First-principles data

compound	symmetry	system	functional	remark	result	experimental value
manganese carbide (Mn2C)	Pnnm, no. 58	(011) face, slab: large	learned potential, on a structure that it relaxed and DFT didn't	-	hydrogen adsorption energy predicted by a machine-learning interatomic potential on a structure optimised by the potential rather than by DFT -0.24 eV	-
strontium iridium oxide (Sr3IrO6)	P2_1/c, no. 14	-	r2SCAN+rVV10	-	rigidity modulus 49 GPa; modulus of elasticity in tension 129 GPa	-
LiBe2GaSe4	I-4	-	r2SCAN meta-GGA	-	compression modulus 61 GPa	-
cesium tungsten rhenium telluride (CsW2ReTe3)	P2_1/m, no. 11	(20-1) face	r2SCAN+rVV10	-	work function 2.94 eV	-
intermetallic YAg3	I4/mmm, no. 139	-	r2SCAN meta-GGA	-	rigidity modulus 21 GPa; modulus of elasticity in tension 58 GPa	-
InMo3S3	P63/m	-	r2SCAN+rVV10	-	cell volume per atom 19.9 Å3/atom	-
intermetallic Co8Rh	I4/mmm, no. 139	-	r2SCAN meta-GGA	-	ΔE_f 0.01 eV atom⁻¹	-
In3SbS2	Pmn2_1, no. 31	-	r2SCAN+rVV10	-	calculated VBM–CBM gap 0.00 eV	-
magnesium scandium hafnium nitride (MgScHfN3)	C2/m, no. 12	(131) face	r2SCAN meta-GGA	-	surface energy 1.36 J m-2	-
potassium barium nickel chloride (KBa2NiCl3)	P4/mmm, no. 123	-	HSE06 hybrid DFT	-	calculated VBM–CBM gap 1.09 eV	-
Ba4La4Cu4Ti4O23	P4/mmm, no. 123	-	r2SCAN meta-GGA	-	site magnetic moment (max.) 0.54 μ_B; volume magnetization μ_0M 0.00 T; spin polarization ratio at the Fermi energy (absolute value) 0.00 %; energy of the lowest non-ferromagnetic order relative to the ferromagnetic state -36.7 meV per magnetic atom	-
intermetallic Co5Al	P4/mmm, no. 123	-	r2SCAN meta-GGA	-	ρ_calc 7.88 g/cm³; cohesive energy E_c 4.64 eV atom⁻¹; N(E_F) 0.543 per eV per atom	-
SrSc3S4	R-3m	compare: mixture	BEEF-vdW against the same mixture relaxed again	-	ΔE vs. competing-phase mixture (BEEF-vdW) 69 meV atom⁻¹	-
intermetallic Cu3In2	P-3m1, no. 164	-	r2SCAN meta-GGA	-	cell volume per atom 16.6 Å3/atom	-
chalcopyrite CuBSe2	I-42d	-	r2SCAN meta-GGA	-	magnetic moment per atom 0.00 μB per atom	-
CaTiTeO6 (2-1-12) surface	P312, no. 149	-	r2SCAN meta-GGA	-	surface energy 0.99 J m-2	-
nickel tin antimonide (NiSn3Sb4)	I-42m, no. 121	-	HSE06+D3	-	ΔE_f 0.04 eV atom⁻¹	-
intermetallic ScTaFe2 (311) surface	Fm-3m, no. 225	-	r2SCAN meta-GGA	-	surface energy 2.31 J m-2	-
gadolinium iridium telluride (Gd2IrTe)	Pnma, no. 62	-	r2SCAN+rVV10	with spin-orbit coupling	energy above the convex hull of competing phases 31 meV atom⁻¹	-
CuAsSe2	Cmc21	-	r2SCAN+rVV10	-	magnetic moment per atom 0.00 μB per atom	-
C15 yttrium dialuminide	-	-	r2SCAN meta-GGA	-	compression modulus 86 GPa	bulk modulus 80 GPa
TlIn3O3(OH)5F	Cm	-	HSE06+D3	-	ΔE_f -1.39 eV atom⁻¹	-
copper vanadium oxide (CuV3O9)	P-6c2, no. 188	-	r2SCAN meta-GGA	the magnetic order is undecided	magnetic moment per atom 0.15 μB per atom	-
Cs2TeSe3	P-3	-	r2SCAN+rVV10	-	cell volume per atom 44.3 Å3/atom	-